{"formula": "O-modified W(110) (21.2 O nm⁻² added to the bare surface)", "case": "recoil ejection of O from the surface, kick along the outward normal to the O atom, which has 1 O-W bond to the surface and is outermost, 0.85 nm² cell at 0 K", "xc": "r²SCAN", "length of its O-W bond to the surface (before the kick) [Å]": 1.70, "Bader charge of the kicked O (before the kick) [e]": -0.72, "mean Bader charge of the W bonded to it (before the kick) [e]": 2.57}